Simulation summary

crystal	case	functional	remark	indium-115 isotropic HFC constant [MHz]	axial component of the ¹¹⁵In hyperfine tensor, (A∥ − a_iso)/2 [MHz]
cubic In2O3	iridium replacing indium (Ir_In), charge +1, spin 1/2, on the In site with 6 O at a mean 2.18 Å, about Ci symmetry, nucleus: In with 6 O at 2.11 to 2.29 Å, 3.35 Å from the atom with the most spin, mean of 2 alike	r2SCAN on HSE06 geometries	the isotropic part lacks core polarization	177	7.43